We ran PBEsol on RbKAgAs (P2$_1$/m) (remark: doubtful) and found that its directionally averaged hole effective mass (harmonic mean) is 2.596 m_e.

We ran PBEsol on LaAlO$_3$ (Imma) (remark: doubtful) and found that its directionally averaged hole effective mass (harmonic mean) is 1.543 m_e.

We ran MS1 on Fr$_2$Cs$_2$CuBr$_3$ (Cmmm) (remark: doubtful) and found that its directionally averaged hole effective mass (harmonic mean) is 3.314 m_e.

We ran r²SCAN+D3(BJ) on TaAsO$_5$ (P4/n) (remark: doubtful) and found that its directionally averaged hole effective mass (harmonic mean) is 3.034 m_e.

When Ga$_2$TeS (P2/m) is calculated with SCAN, the directionally averaged hole effective mass (harmonic mean) is 0.322 m_e.

When a sheet of CdBr2 (R-3m) (1 layer) is calculated with r²SCAN+D3(BJ), the directionally averaged hole effective mass (harmonic mean) is 0.912 m_e.

When Ag$_2$Cr$_2$SiS$_6$ (C2/m) is calculated with r²SCAN+rVV10 (remark: not the ground state), the directionally averaged hole effective mass (harmonic mean) is 1.195 m_e and the largest atomic spin magnetic moment is 2.851 Bohr magnetons.

We ran r2SCAN on Ag3La2GaO6 (C2/m) and found that its directionally averaged hole effective mass (harmonic mean) is 1.548 m_e.